{"formula": "CoSbSe", "sg": "#10", "xc": "r2SCAN", "rigidity modulus [GPa]": 59, "E [GPa]": 147}
{"formula": "Al2FeO4", "sg": "#141", "xc": "r2SCAN+U", "rigidity modulus [GPa]": 86, "E [GPa]": 227, "measured": "Al2FeO4 (hercynite spinel, Fd-3m): shear modulus 84 GPa"}
{"formula": "Fe2GaNi5", "sg": "#65", "xc": "r2SCAN", "rigidity modulus [GPa]": 82, "E [GPa]": 215}
{"formula": "chalcopyrite CdSnP2", "sg": "I-42d", "xc": "r2SCAN", "rigidity modulus [GPa]": 32, "E [GPa]": 81}
{"formula": "ordered CdTe0.8Se0.2", "sg": "#156", "xc": "r2SCAN", "rigidity modulus [GPa]": 14, "E [GPa]": 37}
{"formula": "SiY2", "sg": "#63", "xc": "r2SCAN", "rigidity modulus [GPa]": 38, "E [GPa]": 95}
{"formula": "Bi2CoHo5", "sg": "#62", "xc": "r2SCAN+rVV10", "rigidity modulus [GPa]": 33, "E [GPa]": 84}
{"formula": "AsB2P", "sg": "#122", "xc": "r2SCAN", "rigidity modulus [GPa]": 155, "E [GPa]": 349}
{"formula": "ordered YGa0.125Al0.875O3", "sg": "#2", "xc": "r2SCAN", "rigidity modulus [GPa]": 120, "E [GPa]": 303}
{"formula": "Ba2Pd17", "sg": "R-3m", "xc": "r2SCAN", "rigidity modulus [GPa]": 42, "E [GPa]": 114}
{"formula": "NaRe2O6", "sg": "Fm-3m", "xc": "PBEsol", "rigidity modulus [GPa]": 120, "E [GPa]": 311}
{"formula": "Nb2FeB2", "sg": "P4/mbm", "xc": "r2SCAN", "rigidity modulus [GPa]": 168, "E [GPa]": 411}